Calculated properties

- bare Pt(111) surface, reaction C5H5* → C5H4* + H* (ligand's decomposition on a metal; following CpH → C5H5* + H), 1.07 nm² slab cell: r2SCAN+rVV10 (remark: its electronic state is in doubt) TS bond length of the C–H bond that is cleaved 1.64 Å, lower-bound estimate of the transition structure's imaginary frequency 814 cm-1
- in-plane migration of the F interstitial along the Σ3 (112)[1-10] symmetric tilt boundary of CsCl-structure IrAl: r²SCAN (remark: not checked against measurements) energy barrier to migration along [1-10] 1.72 eV, energy barrier to migration along [11-1] 2.03 eV, lowest-direction migration energy relative to bulk 1.23 eV, migration barrier in the easiest direction minus the bulk's, plus the segregation energy -0.98 eV
- α-cristobalite SiO2(101) with a single-silanol density of 4.9 nm⁻², band of the antisymmetric Si-O stretch of O bonded to two Si (one mode per cell) at the reacting site before the step O-SiMe3* + WF6 → O-WF5* + SiMe3F (earlier: SiMe3(NMe2) binds at O-H and loses NMe2 as HNMe2), lateral cell size 1.6 nm²: r2SCAN+rVV10 (remark: such values missed their lab check in r2SCAN+rVV10) harmonic vibrational wavenumber ν̃ 1086 cm-1, ω_harm (D in place of H) 1086 cm-1
- amorphous multicomponent oxide with In, Ga and Zn cations in a mole ratio of 2:3:1, O atom (bonded to 1 In and 2 Ga; 3.21 Å from the defect) at an O vacancy with one H 3.0 Å away (charge -1; as H on metal; the missing O was bonded to 2 Ga and 1 Zn; the metals nearest to the vacant site are Zn at 1.8 Å, In at 2.0 Å, In at 2.5 Å, Ga at 3.3 Å and Ga at 3.5 Å): r²SCAN (remark: not checked against measurements; a learned potential made the glass; metals trap two of the electrons, and in HSE06 such forms are almost never as stable as charge +1; includes a lasting rearrangement of the glass; without the cell's charged background, about 0.2 eV higher per unit of positive charge; with the core hole its sign may differ) initial-state chemical shift of the O 1s binding energy from its mean in the defect-free film 0.22 eV, O 1s BE shift (initial state only, same atom, defective minus pristine) 0.16 eV
- (0001) surface of LaF3, ligand transfer F* + AlCl(CH3)2 → CH3* + AlFCl(CH3), which hands CH3 to a top La atom (originally bonded to 9 F; already with 2 CH3 in place of as many F), lateral cell area of 1.33 nm²: HSE06-D3(BJ)//r2SCAN+rVV10 (remark: not checked against measurements) reactant adsorption energy before reaction (negative means binding) -1.94 eV, reaction energy before product desorption, relative to the separated reactants -1.11 eV
- reaction Rh(acac)2* + H* → Rh(acac)* + Hacac* on Al/Rh-terminated RhAl(110), Hacac: acetylacetone (enol), acac: acetylacetonate: harmonic transition-state theory on optB88-vdW//rev-vdW-DF2 (remark: the same calculation in rev-vdW-DF2 missed its lab check on barriers; the saddle is only one stage's, and another may be higher; a lower path, on which other bonds change too, may exist; the barrier may be far too high, as the path may not begin at the reactant's lowest pose; DFT didn't follow the whole path) log10 of the forward rate constant in site⁻¹ s⁻¹ at 200 °C and unit coverages -4.2, log10 of the forward rate constant in site⁻¹ s⁻¹ at 300 °C and unit coverages -1.0, log10 of the forward rate constant in site⁻¹ s⁻¹ at 400 °C and unit coverages 1.2, log10(k_rev/s⁻¹) at 300 °C, per site at unit coverages 0.3
- surface reaction Mo(NH3)P(PF3)3(ads) → Mo(NH3)P(PF3)2(ads) + PF3(ads) on Mo/N-terminated β-Mo2N(001): rev-vdW-DF2 (remark: this method missed its lab check) activation energy from the adsorbed reactant 0.92 eV
- bare β-Ga2O3(010), intact adsorbed SiMe2(NMe2)2, coverage 0.73 per nm²: r2SCAN on r2SCAN+rVV10 geometries (remark: the surface is metastable, as it has a lower form; at best metastable, as a reacted form is lower) E_vac(with adsorbate) − E_vac(without adsorbate) -1.77 eV
- wurtzite AlN with Ca on 8.33% of the cation sites and Ti on 8.33% of the cation sites, (0001) film at -3% biaxial strain, one quasi-random Al40Ca4Ti4N48 cell, uniform polarization reversal through the layered hexagonal structure: r2SCAN+rVV10 (remark: this method missed its lab check; real films switch at far lower fields) forward-switching intrinsic E_c, from the steepest gradient of the energy–polarization path 47.0 MV/cm, ideal coercive field from the steepest point of the switching energy profile, backward 44.6 MV/cm
- SiClI* → SiCl* + I* on the Sc/Si-terminated ScSi(010) surface (lattice constants c < a < b): harmonic transition-state theory on r2SCAN+rVV10//rev-vdW-DF2 (remark: the same calculation in rev-vdW-DF2 missed its lab check on barriers; a bond is so stretched that an adsorbate may be little more than its pieces) log10(k_rev/s⁻¹) at 300 °C, per site at unit coverages -3.7
- orthorhombic Hf0.5Zr0.5O2(100) film on an amorphous Al2O3 substrate, interstitial O (charge +2; spin moment 2 μB; 0.6 Å into the amorphous Al2O3 from the interface; nearest its centre are O at 0.0 Å, O at 1.2 Å and O at 2.2 Å) in a stack: PBEsol on HSE06 geometries (remark: atoms' shifts narrowly missed their lab check; one small model of the interface; the alloy is an ordered stand-in; a lower structure may be missing) defect-induced Al 2p core-level binding-energy shift without final-state effects, for an individual atom 3.2 Å from the defect centre 0.50 eV, defect-induced O 1s core-level binding-energy shift without final-state effects, for an individual atom 3.2 Å from the defect centre 0.50 eV, defect-induced ΔE_B(O 1s) (initial state, averaged over 2 atoms 3.3 Å from the defect center) 0.31 eV
- aqueous [RuO(SO4)(H2O)4], octahedral, triplet, ligand bound by 1 sulfuryl O; ligand, in any protonation state: sulfate: ωB97M-V/SMD//B3LYP-D4 with 12 explicit outer waters total IAO charge on the outer water molecules 0.24 e